First-principles data

Compound	Space group	Method	Interband ε_2 averaged over 800–2500 nm
Ti-Pd-Pt compound Ti₂PdPt₉	P4/mmm	r²SCAN	53